{"compound": "WMoGeSi3", "space_group": "Amm2", "method": "DFT-PBEsol", "remark": "without LO-TO splitting", "highest Γ-point phonon frequency [cm^-1]": 415}